- Li1 P1 Sr1 (P4/nmm): PBEsol (remark: doubtful) average ε_∞ 9.465, average lattice thermal conductivity at 300 K 4.063 W/mK, κ_L (⊥ c, 300 K) 4.407 W/mK, lattice thermal conductivity parallel to c (300 K) 3.377 W/mK, mean κ_lat of the monoisotopic crystal at T = 300 K 4.136 W/mK, directionally averaged long-wavelength refractive index 3.077
- BaBeAsH (P3m1): PBEsol on HSE06 bands + SOC (remark: doubtful) orientation-averaged mobility of holes at 300 K 64.10 cm²/Vs, μ_h in the basal plane at 300 K 83.03 cm²/Vs
- EuRhGa (P4/nmm): MACE-MPA-0 (machine-learned potential) E_form -0.72 eV/atom
- F6 Hf1 Sr1 (Fm3̄m): r2SCAN lowest zone-center optical phonon frequency (negative if imaginary) 20.80 cm-1, average ε_∞ 1.819, directionally averaged long-wavelength refractive index 1.349, birefringence (n_e − n_o) 0.000